First-principles data

| Crystal | Symmetry | Method | Remark | Energy of formation [eV per atom] |
|---|---|---|---|---|
| GaGe₂SbTe₅ | P3m1, #156 | MACE-MPA-0 (machine-learned potential) | doubtful: it includes the strain energy of another functional's geometry | -0.15 |
| Hf3Ti3C4 | P3m1 | PET-OMAD-S (machine-learned potential) | - | -0.74 |
| MoAg | Cmmm, #65 | rSCAN | doubtful: it includes the strain energy of another functional's geometry | 0.53 |
| HfSi₂ | Fm3̄m, #225 | optB88-vdW | doubtful: it includes the strain energy of another functional's geometry | 0.27 |